Computed values

| Formula | Case | Functional | Remark | Quadrupole coupling C_Q of ¹⁷O [MHz] |
|---|---|---|---|---|
| melt-quenched amorphous InGaZnO4 (quench rate 270 K/ps) | O atom (bonded to 1 In and 3 Zn; to 2 In and 2 Zn without the defect; 3.21 Å from the defect) at an O vacancy holding two H (charge 0; as two H on metals; the missing O was bonded to 1 In, 1 Ga and 2 Zn; nearest metals Ga at 1.9 Å, Zn at 2.1 Å, Zn at 3.1 Å, In at 3.3 Å and In at 3.4 Å) | LAK on r2SCAN geometries | such values missed their lab check; a learned potential made the glass; includes a lasting rearrangement of the glass | 1.75 |